Simulation summary

compound; symmetry; system; method; remark; result
In2Al7; P-31m; -; PBEsol+D3(BJ); -; density of states within about 0.2 eV of the Fermi level 0.380 states/eV per atom
In4Ga3P3As4; R3m; -; r²SCAN; -; electron effective mass 0.04 m_e
Ge6SSe2Te3; C2/m; -; GGA-PBEsol; -; volume 23.1 Å³/atom
GaPd6Te; P4/mmm; -; HSE06; without LO-TO splitting; highest zone-center phonon 210 cm-1
InAl5P2As4; P3m1; -; PET-OMAD-S (machine-learned potential); -; formation energy -0.41 eV/atom
NiPtBi3; P2_1/m; under an applied pressure of 2 GPa; r²SCAN; -; "lattice constant a 7.557 Å; lattice constant b 4.012 Å; lattice constant c 7.591 Å; density 12.80 g/cm³; mean distance to the nearest neighbour 2.719 Å; shortest distance from Pt to its first shell of neighbours 2.796 Å"
Mn3Fe2Co; Pm; -; r²SCAN; -; magnetic moment 3.02 μB/atom
trirutile CuTa2O6; -; -4.5% uniaxial strain parallel to [110]; r²SCAN; -; volume 11.2 Å³/atom